non-polar Pbcn phase of HfO$_2$ with 6.25% of the cations replaced by Ce, in-plane lattice fixed to the polar phase's (001) plane at -2% biaxial strain, most stable orientation of this phase, one Hf$_{30}$Ce$_2$O$_{64}$ special quasirandom structure | HSE06 on r2SCAN+rVV10 geometries (remark: not checked against measurements) | theoretical band gap (counting any defect levels): 4.25 eV
reaction Zn(C2H5)(acac)* → Zn(acac)* + C2H5* on Ru(0001), acac: acetylacetonate | r2SCAN+rVV10//rev-vdW-DF2 (remark: the same calculation in rev-vdW-DF2 missed its lab check) | activation barrier from the adsorbed reactant: 0.27 eV | energy of the transition state relative to the gas-phase reactant: -2.97 eV